First-principles data

At the HSE06 on r²SCAN geometries level, a Zn atom (bonded to 4 O at 1.95 to 2.05 Å) in a-InGaZnO₄ obtained at a quenching rate of 270 K ps⁻¹ (defect-free, quenched sample 5) (remark: such values missed their lab check; a learned potential made the glass) shows a quadrupole coupling C_Q of ⁶⁷Zn of 21.2 MHz.